Crystal, Space group, Case, Functional, Remark, Result
Be3ZnSTe2Se, "Cm, No. 8", -, MACE-MPA-0+D3(BJ) (machine-learned potential), -, mean atomic volume 20.1 A^3/atom
HfTiSi4 (001), "P2/c, No. 13", 4.2 Å thin film, GGA-PBEsol, -, work function 3.73 eV
W4S3O5, "Cm, No. 8", -, optB88-vdW, doubtful: it includes the strain energy of another functional's geometry, formation energy per atom -1.70 eV/atom
InAl2As3, "Imm2, No. 44", "substitutional Se on the As site (Se(As)) (next to 3 Al and 1 In), with 6.67% selenium", GGA-PBE, -, average distance from the impurity site to the 4 nearest atoms 2.638 angstrom